DFT results

Calculations on a 2D slab of Al2 Ga1 In3 Se6 (uniaxial Δa/a0 = +2.25%, with a the shortest lattice vector) with PBE (remark: doubtful) yield an ionization potential of 6.09 eV.

With LDA, we obtain for a 2D slab of Hf1 S1 Se1 (+1% in-plane biaxial strain) an ionization potential of 6.09 eV.

With rSCAN, we obtain for a 2D slab of S1 Se1 W1 (remark: doubtful) an ionization potential of 5.29 eV.

Calculations on a 2D slab of S1 Se1 Ti1 with HSEsol (remark: doubtful) yield an ionization potential of 6.76 eV.